Simulation summary

Q: What does r²SCAN give for elpasolite AlH₆LiNa₂?
A: The H₂ release energy is 0.62 eV per molecule and the mass loss as H₂ in the first decomposition step is 3.52 %.

Task: estimate the r²SCAN result for H₆Na₂Nb (space group P6̄2m, No. 189) (remark: the crystal is unstable).
Answer: H₂ release energy -0.04 eV per molecule

Q: What does r²SCAN give for NaMgH3 (space group Pnma)?
A: The H₂ release energy is 0.92 eV per molecule and the mass loss as H₂ in the first decomposition step is 4.01 %.

Task: estimate the r²SCAN result for H₅Na₂Ni (space group P4/nmm, No. 129) (remark: the crystal is unstable).
Answer: H₂ release energy 0.11 eV per molecule

Task: estimate the r²SCAN result for GaH₃Na (space group P2₁/c, No. 14) (remark: the crystal is unstable).
Answer: H₂ release energy 0.04 eV per molecule

Q: What does r²SCAN give for CaH₆LaLi (space group P3, No. 143) (remark: the crystal is unstable)?
A: The H₂ release energy is 0.23 eV per molecule.

Q: What does r²SCAN give for fluorite-type H₂Nb?
A: The H₂ release energy is 0.50 eV per molecule and the mass loss as H₂ in the first decomposition step is 1.06 %.